Calculations on Zr2GaC (space group R3m) with PBEsol yield a density of states N(E) averaged over approximately E_F ± 0.2 eV of 0.399 states/eV per atom, a mean magnitude of the group velocity on the Fermi surface of 4.165 10⁵ m/s, a shear modulus (VRH average) of 87.20 GPa, a Hill-averaged Young's modulus of 215.0 GPa, a C11 of 271.8 GPa and a C12 of 78.34 GPa.
Calculations on Cd substituting for Cu in CuInGe2O6 (space group R3) (1 in 4) with BLYP (remark: doubtful: it includes the strain energy of another functional's geometry) yield a substitution energy of -1.53 eV.
With LDA, we obtain for the (100) surface of CuCeOTe (space group P4/nmm, tetragonal) (8.1 Å thick film) a vacuum work function of 2.75 eV.
Calculations on substitutional hafnium on the copper site in SnCu3 (space group P6_3/mmc, hexagonal) (1/18 substitution) with WC yield a density of states N(E) averaged over approximately E_F ± 0.4 eV of 0.297 states/eV per atom.
With PET-MAD-S 1.6 (machine-learned potential), we obtain for BiGa2Sr5 (space group I4/mcm, tetragonal) a C44 of 21.31 GPa and a Poisson's ratio (Voigt–Reuss–Hill average) of 0.253.
With HSE06, we obtain for Ga2CdZn3N2O4 (space group P1, triclinic) a cell volume per atom of 12.5 A^3/atom.
With mBEEF, we obtain for substitutional mercury on the silver site in AgSr2O2Br (space group R-3m, rhombohedral) (1/4 substitution) a total magnetic moment per cell of 0.999 Bohr magnetons and a largest on-site spin moment of 0.272 Bohr magnetons.
Calculations on Er substituting for Sn in stannite Cu2CdSnS4 (space group I-42m) (1 in 4) with PBEsol (remark: doubtful) yield a total magnetic moment per cell of 2.942 Bohr magnetons and a largest on-site spin moment of 2.680 Bohr magnetons.
With r2SCAN, we obtain for substitutional mercury on the gallium site in GaPdLa (space group P-6m2, hexagonal) (1/12 substitution) an a-axis lattice constant of 4.500 Å, a unit-cell edge length c of 3.956 Å, an average nearest-neighbor distance at the 3-coordinate dopant site of 2.767 Å and a relative change in volume per atom of 0.372 %.
Calculations on substitutional lanthanum on the barium site (14-fold site) in Al5InSrBa4 (space group P-6m2, hexagonal) (1/12 substitution) with vdW-DF3-opt2 (remark: doubtful: it includes the strain energy of another functional's geometry) yield a substitution energy of -0.42 eV.
Calculations on a neutral N interstitial in PdCuIn4 (space group I422) (24-atom cell, from the pure elements) with PBEsol yield an E_f of 1.15 eV.
Calculations on the (11-20) surface of BaPdCuGa (space group R3m) (8.7 Å film) with PBEsol yield a density of states N(E) averaged over approximately E_F ± 0.2 eV of 0.646 states/eV per atom.
With HSE06+D3(BJ), we obtain for substitutional bismuth on the vanadium site (next to 6 Se) in V2Mo2S3Se5 (space group P3m1, trigonal) (1/6 substitution) a total magnetic moment per cell of 5.421 Bohr magnetons and a largest on-site spin moment of 1.307 Bohr magnetons.
Calculations on Zr2Sc2N3 (space group C2/m, monoclinic) with SOGGA yield a density of states N(E) averaged over approximately E_F ± 0.2 eV of 0.380 states/eV per atom.
With PBEsol, we obtain for a neutral iridium vacancy (10-fold site) in GaIr4Y4 (space group C2/m, monoclinic) (calculated in a cell of 27 atoms) a density of states N(E) averaged over approximately E_F ± 0.4 eV of 0.597 states/eV per atom.
Calculations on a neutral silver vacancy in Ag2Pd9Pt (space group P4/mmm, tetragonal) (relative to the pure elements, supercell of 24 atoms) with HSE06 (remark: doubtful: it includes the strain energy of another functional's geometry) yield an E_f of 1.57 eV.
Calculations on FeLa2LiO6 (space group R-3, rhombohedral) with HSE06 (remark: not the ground state) yield a calculated widest DOS gap near the Fermi level E_F of 2.425 eV, a calculated HOMO-LUMO gap of 2.425 eV and a largest on-site spin moment of 2.788 Bohr magnetons.
Calculations on substitutional hafnium on the gallium site in corundum-type gallium(III) oxide (6.25% Hf-doped) with r2SCAN yield an a-axis lattice constant of 5.044 Å, a unit-cell edge length c of 13.60 Å, an average nearest-neighbor distance at the 6-coordinate dopant site of 2.079 Å and a relative change in volume per atom of 3.644 %.
With LDA, we obtain for InSc2Y3N6 (space group C2/m, monoclinic) (remark: doubtful) an electron effective mass m* of 0.30 mₑ.
With HSE06, we obtain for substitutional gold on the rhodium site in GaRh2Hf (space group P4/mmm, tetragonal) (1/16 substitution) a substitution energy of 2.48 eV.
With r2SCAN, we obtain for substitutional tin on the silicon site in strontium orthosilicate (Sr2SiO4) (space group Fddd, orthorhombic) (1/6 substitution) an a-axis lattice constant of 6.489 Å, a unit cell dimension b of 10.32 Å, a unit-cell edge length c of 12.98 Å, an average nearest-neighbor distance at the 4-coordinate dopant site of 1.947 Å and a relative change in volume per atom of 2.742 %.
Calculations on the (10-10) surface of Fe2Co2PtNi (space group P-3m1) (10.5 Å film) with PBEsol yield a specific surface energy of 2.49 J/m2.
With r2SCAN+D3(BJ), we obtain for a neutral Na interstitial in Cs2NaWF6 (space group Fm-3m) (30-atom cell, from the pure elements) an E_f of 1.30 eV.
With PBEsol, we obtain for the (10-10) surface of Ga2Rh2Ge (space group P-3m1, trigonal) (10.7 Å thick film) a density of states N(E) averaged over approximately E_F ± 0.2 eV of 0.543 states/eV per atom.
Calculations on the (100) surface of Fr2WOCl5 (space group I4mm) (10.7 Å film) with r2SCAN+rVV10 yield a calculated E_gap of 0.00 eV.
Calculations on the (10-10) surface of AgCuF6 (space group R-3) (6.1 Å film) with optPBE-vdW yield a total magnetic moment per atom of 0.12 μ_B/atom.
Calculations on As substituting for P in ScAgP2O7 (space group C2) (1 in 6) with r2SCAN (remark: doubtful) yield a substitution energy of 3.93 eV.
Calculations on Sb substituting for Si in akimotoite (MgSiO3) (space group R-3) (1 in 8) with PBEsol yield a total magnetic moment per cell of 1 Bohr magnetons and a largest on-site spin moment of 0.140 Bohr magnetons.
Calculations on YH6Cu3O6Cl3 (space group P-3m1, trigonal) with HSE06 (remark: not the ground state; doubtful) yield a calculated widest DOS gap near the Fermi level E_F of 3.700 eV.
Calculations on the (100) surface of Pd2Au3In2 (space group C2/m) (8.6 Å film) with vdW-DF3-opt2 (remark: doubtful: it includes the strain energy of another functional's geometry) yield a specific surface energy of 1.35 J/m2.
Calculations on a sheet of CrMnSe4 (space group P2/m) (1 layer) with HISS yield a calculated E_gap of 0.00 eV.
With N12-SX, we obtain for the (110) surface of SrSiAs2 (space group I-42d, tetragonal) (5.0 Å thick film) a VBM depth below vacuum of 4.57 eV.